alpha-MoB$_{2}$ (P6/mmm) / PBEsol / Debye temperature Θ$_{D}$ from the average sound velocity: 781.5 K; vs observed: MoB2 (phase not stated): Debye temperature = 534 K (calorimetric, low-temperature heat capacity)
ferroselite (FeSe$_{2}$) / PET-OMAD-S (machine-learned potential) / Debye temperature Θ$_{D}$ from the average sound velocity: 456.3 K; vs observed: Debye temperature = 366 K (calorimetric, near 0 K, from T^3 law)